First-principles data

nitrogen impurity on the Si site at an abrupt Si(111)/SiO₂ interface, at a coverage of 1.95 × 10¹⁴ atoms cm⁻² by HSE06 (remark: another sort of site lies lower; includes band bending; an idealized interface; this method failed its lab check) -> electron potential energy step due to the dopant, SiO₂ side minus Si side -0.25 eV